At the r2SCAN on HSE06 geometries level, the (P(C)–Mg(Si)) defect complex in 4H-silicon carbide (4H polytype, charge +2, spin 3/2, on the quasi-cubic site of C and the quasi-cubic site of Si, about C3v symmetry, nucleus: C with 4 Si at 1.87 to 1.90 Å, 2.85 Å from the atom with the most spin, mean of 6 alike) shows a spin-up minus spin-down electron count in the atom's Voronoi cell of 0.066 electrons.